The (001) surface of rock-salt TiN (Fm-3m) (18.9 Å film) was studied in PBE (remark: doubtful: it includes the strain energy of another functional's geometry), where its surface energy equals 1.1 J/m².
Within LDA, the (001) surface of orthorhombic MnP (Pnma) (11.7 Å film) (remark: doubtful: it includes the strain energy of another functional's geometry) is found to have a surface energy of 2.7 J/m².